* calcite-type magnesium carbonate, boron substitutional on carbon, 25% B: AM05 net spin magnetisation per cell 1 Bohr magnetons, maximum local spin moment 0.298 Bohr magnetons
* YTaBr8 (P2): PET-OMat-S+D3(BJ) (machine-learned potential) highest Γ-point phonon frequency of the simulation cell 260.4 cm-1
* monoclinic yttrium scandium nitride YSc4N5 (C2/m): PBEsol (remark: without LO-TO splitting) maximum zone-center phonon frequency (no LO-TO splitting) 612 cm-1
* orthorhombic SnGeSe2 (Pmc2_1), sheet, 2 layers: rev-vdW-DF2 calculated bandgap energy 0.76 eV